A Ti atom (in C9H21O3Ti; bonded to 3 O, and to Si of the surface) of the adsorbed product of the step Si-H* + Ti(OiPr)4 → Si-Ti(OiPr)3* + iPrOH on Si0.5Ge0.5(100)-(2×1) slab whose dimer atoms each carry one H (adsorbed at a surface density of 0.82 × 10¹⁴ per cm²) was studied in r²SCAN+rVV10 (remark: one random arrangement of the alloy; the product may have lower forms), where its Ti–O bond length equals 1.78 Å, its d(Ti–Si_surf) equals 2.60 Å and its vertical offset Δz from the highest non-H atom of the pre-adsorption surface equals 2.6 Å.